First-principles data

We ran DFT-HSE06 on O-deficient site (V_O) with added N close to the a-SiO₂/a-InGaZnO₄ interface (z = 0.3 Å into amorphous SiO₂, with z = 0 at interface 1) (remark: one site in one model; a nearby site is lower; a lower state of another sort isn't counted; the passivant doesn't stay bonded at the defect; includes a wider rearrangement of the stack; an unsure charge correction; its depth differs with its charge; not checked against measurements) and found that its detachment energy of nitrogen as a free atom when the Fermi level lies at the valence band edge of amorphous InGaZnO₄ is 8.85 eV and its binding energy of N relative to a free N atom (positive if bound), Fermi level at midgap of amorphous InGaZnO₄ is 4.92 eV.